Calculated properties

[ωB97M(2)//PBE0-D3(BJ)] gas-phase reaction Mo(NtBu)2(NMe2)2 → Mo(NtBu)2(NMe2) + NMe2 (remark: not checked against measurements): bond dissociation enthalpy at 298 K = 318.1 kJ/mol